Computed values

K4CdAs2 (potassium cadmium arsenide) [R-3m]; LAK; formation energy per atom -0.54 eV atom⁻¹
TaRhW2 intermetallic [P4/mmm]; RPBE; formation energy per atom 0.03 eV atom⁻¹
Nb2TiC3 (niobium titanium carbide) [P-3m1]; SevenNet-0 (machine-learned potential); formation energy per atom -0.67 eV atom⁻¹
Hf2ZrC3 (hafnium zirconium carbide) [P-3m1]; DFT (PBEsol); formation energy per atom -0.98 eV atom⁻¹